Formula	Symmetry	Theory	Result
Zr3SnMo8O32	C2	r²SCANh	calculated band-gap energy (incl. SOC) 3.99 eV; D_calc 4.89 g/cc; signed distance to the hull of all other phases (positive above) 19 meV atom⁻¹
NdAsO4	No. 141	r²SCAN+rVV10	V/N 14.2 A^3/atom